{"compound": "ZrGeSi₄N₈", "space_group": "I-4", "method": "PET-OMat-S (machine-learned potential)", "atomic volume [A^3/atom]": 11.0}